Calculated properties

Calculations on a Hf-on-Sr substitution (Hf(Sr)) (11-fold site) in Sr₆PtBi₂ (space group P-62m, #189) (1 in 18) with r²SCAN yield a lattice constant a of 8.871 Å, a lattice constant c of 4.765 Å, a mean distance from the doped site to its 11 nearest neighbours of 3.583 Å and a change in volume per atom of -1.436 %.
With mBEEF, we obtain for the (101) surface plane of Zr₄PtSi (space group P4/mcc, #124) (8.3 Å film) a density of states within about 0.2 eV of the Fermi level of 0.978 states/eV per atom.
With HSE06, we obtain for a neutral O vacancy (3-fold site) in CaSn2O5 (space group Cmcm) (48-atom cell) a calculated widest gap near the Fermi level of 2.060 eV and a calculated gap between filled and empty levels of 2.060 eV.
With PET-MAD-S 1.6 (machine-learned potential), we obtain for Al7P4Sb3 (space group R3) a bulk modulus of 65 GPa.